Calculated properties

We ran DFT-r2SCAN on the zirconium titanium antimonide Zr6Ti4Sb7 (No. 162) and found that its Fermi speed is 2.22 10⁵ m/s.
When RbTl2BS3 (No. 11) is calculated with r2SCAN+rVV10, the formation energy per atom is -0.77 eV per atom.
We ran DFT-r2SCAN on the strontium yttrium rhodium oxide Sr3YRhO6 (No. 167) and found that its calculated density is 5.85 g/cm³, its E_compound − E_competing phases is -56 meV per atom and its cohesive energy (E_coh) is 5.73 eV per atom.
We ran DFT-r2SCAN on Sr2AuH2I (No. 99) and found that its calculated density is 5.92 g/cm³ and its cohesive energy (E_coh) is 3.12 eV per atom.
We ran PBEsol with the coupling to phonons on the Li-Zn-Al compound LiZnAl2 (No. 123) and found that its Sommerfeld constant γ is 3.80 mJ/(mol K²).
We ran DFT-PBEsol on the protactinium nitride PaN2 (No. 225) and found that its calculated density is 11.10 g/cm³ and its DOS at the Fermi level is 0.91 per eV per atom.
When Cs3YSb2O6 (No. 164) is calculated with r2SCAN+rVV10, the formation energy per atom is -2.19 eV per atom.
We ran DFT-r2SCAN on the Sr-Hg compound SrHg (No. 221) and found that its calculated density is 7.66 g/cm³, its E_compound − E_competing phases is -72 meV per atom, its cohesive energy (E_coh) is 1.71 eV per atom and its DOS at the Fermi level is 0.62 per eV per atom.
We ran DFT-r2SCAN on CaPtB (P-6m2) and found that its flat-surface absorptance averaged over the solar spectrum is 39 %, its plasmonic quality factor −ε_1/ε_2 at 633 nm is 0.17, its reflectivity R(λ = 633 nm) is 46 %, its visible light transmittance of a film 10 nm thick is 36 %, its absolute reflectance anisotropy between polarizations at 633 nm is 36 points and its second-highest principal plasma energy divided by the highest is 1.
We ran DFT-r2SCAN on the Y-Cu-Sn compound YCu5Sn (No. 62) and found that its magnetic moment per atom is 0.00 Bohr magnetons per atom.
When Heusler ScCu2In (No. 225) is calculated with DFT-r2SCAN, the calculated density is 7.40 g/cm³, the E_compound − E_competing phases is 9 meV per atom, the cohesive energy (E_coh) is 3.91 eV per atom and the DOS at the Fermi level is 0.36 per eV per atom.
When the magnesium platinum phosphide MgPt5P (No. 123) is calculated with phonons alone in r2SCAN, at 300 K, the electron λ_mfp (300 K, r2SCAN) is 12.9 nm.